r2SCANh predicts that Cu2MgSiSe4 in Pmn2_1 has a net spin moment of 0.0 Bohr magnetons per atom.
r2SCANh predicts that VO2(B) has a calculated minimum direct band gap of 0.85 eV, a crystal density of 4.08 g/cm^3 and a decomposition energy (negative if stable) of 7 meV atom⁻¹. In the lab, it shows a density of 4.05 g/cm³ (VO2(B)).
the RPA on formation and cohesion (on r2SCAN's orbitals) predicts that SnTe in Pnma has an E_coh (RPA) of 3.06 eV/atom. Experimentally, SnTe (Fm-3m) has a cohesive energy of 568 kJ/mol (heats of formation).
r2SCAN predicts that SmRhSn(11-21) surface in P-62m has a surface energy per unit area of 1.1 J m⁻².